Simulation summary

1. TiBr₄ adsorbed on silanol-terminated α-cristobalite SiO₂(101), 4.9 single (non-geminal) silanols per nm², 0.61 intact molecules per nm²: rev-vdW-DF2//r2SCAN+rVV10 (remark: the same calculation in r2SCAN+rVV10 missed its lab check) adsorption energy E_ads (negative = exothermic) -0.53 eV
2. atomic Cl adsorbed on clean Ru(0001), 0.99/nm² coverage: r2SCAN+rVV10 (remark: this method missed its lab check) adsorption energy E_ads (negative = exothermic) -4.17 eV, adsorption energy relative to ½ Cl₂ -2.86 eV
3. atomic I adsorbed on Si-terminated PtSi(011) (axes b < a < c) precovered with 6.3 Cl per nm², surface cell area 1.58 nm²: r2SCAN+rVV10//rev-vdW-DF2 (remark: the same calculation in rev-vdW-DF2 missed its lab check on clean surfaces; the surface itself rearranges) E_ads (negative if bound) -1.55 eV, E_ads − E_ads(clean surface), positive if weaker 1.34 eV
4. MeCpH adsorbed on hydroxylated α-Al2O3(0001), with 15.3 bridging OH per nm², 0.73 intact molecules per nm²: HSE06-D3//r2SCAN+rVV10 (remark: not checked against measurements) adsorption energy E_ads (negative = exothermic) -0.72 eV
5. SiMe4 adsorbed on bare Ge(100), with buckled dimers (p(2×2)), 0.78 intact molecules per nm²: RPBE-D3//r2SCAN+rVV10 (remark: the same calculation in r2SCAN+rVV10 missed its lab check) adsorption energy E_ads (negative = exothermic) -0.43 eV
6. adsorbed Co(CO)₃(NO) on Co(0001): optB88-vdW//rev-vdW-DF2 (remark: the same calculation in rev-vdW-DF2 missed its lab check; a ligand is bound by another atom than usual; some starts fell apart, so it may be short-lived) E_ads (negative if bound) -2.75 eV, formation energy referenced to solid Co and gas-phase CH₄, H₂O, NH₃ and H₂ 5.49 eV
7. atomic F adsorbed on a free monolayer of MoS2, with one top S in 16 missing, 0.72/nm² coverage: RPBE-D3//r2SCAN+rVV10 (remark: not checked against measurements) adsorption energy E_ads (negative = exothermic) -3.99 eV, adsorption energy relative to ½ F₂ -3.01 eV
8. Si3H8 adsorbed on Si-terminated NbSi2(10-12): RPBE//rev-vdW-DF2 (remark: the same calculation in rev-vdW-DF2 missed its lab check; some starts fell apart, so it may be short-lived) E_ads (negative if bound) -0.16 eV, formation energy ΔEf with respect to gaseous SiH₄ and H₂ 0.04 eV
9. Hf(OEt)4 adsorbed on hydroxylated monoclinic ZrO2(-111), with 4.5 bridging OH per nm², 0.56 intact molecules per nm²: RPBE-D3//r2SCAN+rVV10 (remark: not checked against measurements; counts from the monomer, though the vapour can be largely dimers; a bond of the surface opens) adsorption energy E_ads (negative = exothermic) -3.38 eV
10. NH₂ on clean monoclinic HfO₂(001), 0.95 intact molecules per nm²: HSE06-D3//r2SCAN+rVV10 (remark: not checked against measurements; the surface is metastable, as it has a lower form) adsorption energy E_ads (negative = exothermic) -1.63 eV
11. Ni(PF₃)₄_ad on the mixed Al–Ni termination of NiAl(110) already covered by Ni adatoms at an areal density of 21.9 nm⁻², surface cell area 1.64 nm²: optB88-vdW//rev-vdW-DF2 (remark: the same calculation in rev-vdW-DF2 missed its lab check on clean surfaces; the program warned about an electronic state) E_ads (negative if bound) -0.75 eV, E_ads − E_ads(clean surface), positive if weaker -0.11 eV
12. WF₆ on TiN(111) with the next N layer replaced by a full layer of O, 1.08 intact molecules per nm²: r2SCAN+rVV10 (remark: not checked against measurements; an idealized termination) adsorption energy E_ads (negative = exothermic) -0.34 eV
13. adsorbed CO on Ir(211): RPBE//rev-vdW-DF2 (remark: the same calculation in rev-vdW-DF2 missed its lab check) E_ads (negative if bound) -2.14 eV, formation energy relative to CH₄(g), H₂O(g) and H₂(g) 0.58 eV
14. InCp adsorbed on bare bixbyite In2O3(111), 0.56 intact molecules per nm²: rev-vdW-DF2//r2SCAN+rVV10 (remark: not checked against measurements; partly dissociated, with a bond stretched by over 18%; electrons probably enter the slab's conduction band, so it's sensitive to the cell and method; a lower structure may have been missed) adsorption energy E_ads (negative = exothermic) -1.36 eV
15. AlMeCl2 adsorbed on bare Si(100), with buckled dimers (p(2×2)), 0.85 intact molecules per nm²: r2SCAN+rVV10 (remark: this method missed its lab check; counts from the monomer, though the vapour can be largely dimers; at best metastable, as a reacted form is lower in r2SCAN+rVV10) adsorption energy E_ads (negative = exothermic) -2.17 eV
16. acetylacetone (enol) adsorbed on hydroxylated rutile SnO2(110), with 4.7 terminal OH and 4.7 bridging OH per nm², 0.78 intact molecules per nm²: r2SCAN+rVV10 (remark: not checked against measurements; depends on the slab's thickness) adsorption energy E_ads (negative = exothermic) -0.79 eV
17. HBr on Mo(110) with 5.3 preadsorbed Br atoms per nm², surface cell area 1.12 nm²: rev-vdW-DF2 (remark: this method missed its lab check on clean surfaces) E_ads (negative if bound) -0.32 eV, E_ads − E_ads(clean surface), positive if weaker 0.20 eV
18. AlMe3 adsorbed on Si0.5Ge0.5(100)-(2×1), with one H on each dimer atom, 0.82 intact molecules per nm²: RPA+rSE@PBEsol//r2SCAN+rVV10 (remark: not checked against measurements; one random arrangement of the alloy; counts from the monomer, though the vapour can be largely dimers; at best metastable, as a reacted form is lower in r2SCAN+rVV10) adsorption energy E_ads (negative = exothermic) -0.57 eV
19. H₂O on bare C-type (bixbyite) Y₂O₃(111), 0.52 intact molecules per nm²: HSE06-D3//r2SCAN+rVV10 (remark: at best metastable, as a reacted form is lower in r2SCAN+rVV10) adsorption energy E_ads (negative = exothermic) -0.99 eV
20. H₂O on an otherwise clean Pt(111) surface, 0.94 intact molecules per nm²: RPA@PBEsol//r2SCAN+rVV10 (remark: this method missed its lab check) adsorption energy E_ads (negative = exothermic) -0.28 eV
21. adsorbed SiBrI₃ on Si-terminated tetragonal MoSi₂(112): r2SCAN+rVV10//rev-vdW-DF2 (remark: the same calculation in rev-vdW-DF2 missed its lab check) E_ads (negative if bound) -0.81 eV, formation energy w.r.t. HBr(g) + SiH₄(g) + HI(g) + H₂(g) -3.65 eV
22. NH3 adsorbed on fluorinated anatase TiO2(101), with 5.2 terminal F and 5.2 bridging F per nm², coverage 0.86 per nm², intact: HSE06-D3//r2SCAN+rVV10 (remark: not checked against measurements) adsorption energy E_ads (negative = exothermic) -0.66 eV
23. pyridine adsorbed on fluorinated β-Ga2O3(010), with 2.9 terminal F and 8.7 bridging F per nm², 0.73 intact molecules per nm²: ωB97M-V//r2SCAN+rVV10 (remark: not checked against measurements; the surface is metastable, as it has a lower form) adsorption energy E_ads (negative = exothermic) -2.12 eV
24. BF₃ on an otherwise clean Cu(111) surface, 1.14 intact molecules per nm²: vdW-DF2 (remark: the same calculation in r2SCAN+rVV10 missed its lab check) adsorption energy E_ads (negative = exothermic) -0.18 eV